amorphous SiO₂ with 4.1 OH/nm², band of the antisymmetric C-H stretch of CH2 bonded to two C (mixed with the antisymmetric C-H stretch of CH2 bonded to C and Si; one mode per cell) at the reacting site after the step O-H* + Si(nPr)Cl3 → O-Si(nPr)Cl2* + HCl, supercell cross-section 1.5 nm²
functional: GGA-PBEsol
remark: not checked against measurements; one small patch, and a learned potential made the glass; the product may have lower forms; rough, from few k-points
integrated IR absorption intensity per cell, summed over both in-plane polarisations: 0.5 km/mol